First-principles data

1. tetragonal YMg2Sn [P4/mmm]: r2SCAN meta-GGA bulk resistivity times mean free path along the axis where the product is largest 19.5 ×10⁻¹⁶ Ω m²
2. Th2AuSi3 [P-6m2]: r2SCAN meta-GGA reflectance at a wavelength of 450 nm 50 %, reflectance at a wavelength of 550 nm 56 %, reflectance at a wavelength of 633 nm 56 %, reflectance at a wavelength of 650 nm 56 %
3. cubic PtZnSb [F-43m]: r2SCAN meta-GGA Pt 5d PDOS at E_F (states/eV/Pt atom) 0.21, Zn 3d PDOS at E_F (states/eV/Zn atom) 0.012, Sb 5s PDOS at E_F (states/eV/Sb atom) 0.027, Sb 5p PDOS at E_F (states/eV/Sb atom) 0.51
4. Aurivillius-phase SrBi2Ta2O9 [Cmc21]: r2SCAN meta-GGA elastic modulus c44 83.4 GPa, elastic modulus c55 60.2 GPa, elastic modulus c66 62.8 GPa